DFT results

r²SCAN predicts that PdPt$_{2}$B (space group Pnma) has a Pd–B nearest-neighbor distance of 2.11 Å and a Pt–B nearest-neighbor distance of 2.12 Å.

r²SCAN predicts that Mg$_{4}$Pd$_{5}$Sn (space group P4/mmm) has a Mg–Pd nearest-neighbor distance of 2.74 Å and a Pd–Sn nearest-neighbor distance of 2.82 Å.

r²SCAN predicts that V$_{3}$Si$_{2}$ (space group P4/mbm) has a shortest Si–Si bond length of 2.34 Å and a V–Si nearest-neighbor distance of 2.41 Å.

r²SCAN+rVV10 gives RbHg2Se2I (space group Cmcm) a Hg–Se nearest-neighbor distance of 2.48 Å, a Rb–Se nearest-neighbor distance of 3.37 Å and a Rb–I nearest-neighbor distance of 3.60 Å.

r²SCAN predicts that TbPtSi (space group Pnma) has a Pt–Si nearest-neighbor distance of 2.50 Å and a Tb–Si nearest-neighbor distance of 2.98 Å.

r²SCAN+rVV10 predicts that TlInH (space group P1) has a shortest H–H bond length of 0.75 Å, a shortest In–In bond length of 3.15 Å and a Tl–In nearest-neighbor distance of 3.30 Å.

r²SCAN gives Fe$_{6}$Pd$_{12}$Cu (space group R-3) a Fe–Pd nearest-neighbor distance of 2.62 Å and a Pd–Cu nearest-neighbor distance of 2.74 Å.

r²SCAN gives MnGa$_{2}$PuO$_{8}$ (space group Cmmm) a Mn–O nearest-neighbor distance of 1.89 Å, a Ga–O nearest-neighbor distance of 1.93 Å and a Pu–O nearest-neighbor distance of 2.04 Å.